Computed values

With PBEsol, we obtain for SrTiO3 perovskite (1 Sr_Ti + 1 O vacancy per 8 f.u.) (energetically preferred among sampled configurations, mechanically free) (remark: not checked against measurements) an energy relative to 0.875 perovskite SrTiO3 + 0.25 rock-salt SrO of 329.9 meV per formula unit.